Computed values

With PBEsol ΔSCF on r2SCAN+rVV10 geometries, we obtain for a surface O atom (bonded to Si, and to Si of the adsorbate; 0.4 Å below the adsorbate-free surface's top heavy atom) beside the adsorbed product of the step O-Si(nPr)(OMe)2* + H2O → O-Si(nPr)(OH)(OMe)* + MeOH (earlier: Si(nPr)(OMe)3 binds at O-H and loses OMe as MeOH) on α-cristobalite SiO2(101) with 4.9 single silanols per nm² (coverage 0.61 per nm²) (remark: its lab check passed, but had no case like this; the product may have lower forms) a core-level O 1s binding energy (from the vacuum level of the adsorbate-free surface, calibrated to one measured line) of 537.75 eV and a core-level O 1s binding-energy shift (relative to the substrate's own line) of -0.19 eV.
Calculations on a surface O atom (bonded to 3 Al; accepting an H bond from O; 2.9 Å below the adsorbate-free surface's top heavy atom) beside reacted SiCl2 (turned into Cl2HOSi (with OH from the slab, on Al)) on amorphous Al2O3 with 7.2 OH groups/nm² (surface coverage 0.90 nm⁻²) with HSE06 ΔSCF on r2SCAN+rVV10 geometries (remark: its lab check passed, but had no case like this; one small patch, and a learned potential made the glass; the surface is metastable, as it has a lower form; other products may be lower) yield a core-level O 1s binding energy (from the vacuum level of the adsorbate-free surface, calibrated to one measured line) of 535.78 eV and a core-level O 1s binding-energy shift (relative to the substrate's own line) of -0.21 eV.
Calculations on a surface O atom (bonded to 3 Hf, and to Si of the adsorbate; 1.2 Å below the adsorbate-free surface's top heavy atom) beside reacted SiH3Cl (split into SiH3 (on Hf and O) and Cl (on Hf)) on hydroxylated (-111) face of monoclinic-phase HfO2 bearing 2.3 terminal and 2.3 bridging OH groups per square nanometer (surface coverage 0.76 nm⁻²) with HSE06 ΔSCF on r2SCAN+rVV10 geometries (remark: its lab check passed, but had no case like this; other products may be lower) yield a core-level O 1s binding energy (from the vacuum level of the adsorbate-free surface, calibrated to one measured line) of 535.75 eV and a core-level O 1s binding-energy shift (relative to the substrate's own line) of 0.56 eV.